DFT results

formula, space group, system, functional, remark, result, lab value
rhombohedral intermetallic PbSn, #166, biaxially strained by -1.5% in the (10-10) plane, PW91, -, D(E) averaged from about 0.2 eV below to about 0.2 eV above EF 0.538 states/eV per atom; avg. Fermi velocity vF 12.74 10⁵ m/s, -
monoclinic ferrous chloride (FeCl2), #12, -, DFT (LDA), not the ground state, maximum local spin moment 3.401 μ_B, "FeCl2 (hexagonal, R-3m): ordered moment 4.4 μB (for Fe, neutron diffraction)"
Lu4Ti3O12, R-3, at 4 GPa, DFT-r2SCAN, -, hole effective mass (harmonic mean over directions) 0.954 mₑ, -
B2 nickel monoaluminide, -, biaxially strained by -0.5% in the (001) plane, MACE-MPA-0 (machine-learned potential), without LO-TO splitting, ω_max(Γ) 278 cm-1, -
RbOs2S6, Fd-3m, -, DFT-PBEsol, -, D(E) averaged from about 0.4 eV below to about 0.4 eV above EF 0.901 states/eV per atom, -
rhombohedral HgZnSTe, #160, +1.5% [11-20] uniaxial strain, PET-OMat-S (machine-learned potential), -, average volume per atom 28 A^3/atom, -
trigonal W3NbS7Se, #156, -, r2SCAN+D3(BJ), -, D(E) averaged from about 0.4 eV below to about 0.4 eV above EF 0.186 states/eV per atom, -
trigonal Zn2SSe, #156, -, PBE0@PBE, -, computed band gap 3.1 eV, -